Computed values

formula & symmetry & case & method & result \\
\hline
In5AlP5As & P3m1, trigonal & uniaxial [1-100] strain of +2.4%, laterally clamped & GFN1-xTB (tight binding) & strain-induced change in total energy 4.488 meV per atom; uniaxial stress σ (positive in tension) 2.307 GPa \\
thorium orthogermanate (ThGeO4) & I41/amd, tetragonal & uniaxial strain ∥ [100]: -1% & DFT (r2SCAN) & strain-induced change in total energy 1.160 meV per atom; uniaxial stress σ (positive in tension) -2.603 GPa \\
Ga5AlN6 & P31m, trigonal & +4.5% isotropic strain within the (0001) plane & PET-OMat-S (machine-learned potential) & strain-induced change in total energy 53.97 meV per atom; half-trace of the in-plane stress tensor (compression negative) 15.10 GPa \\
Cd4Hg2STe5 & P3m1, trigonal & uniaxial strain ∥ [0001]: -2% & Stillinger-Weber (force field) & strain-induced change in total energy 2.399 meV per atom; uniaxial stress σ (positive in tension) -1.188 GPa \\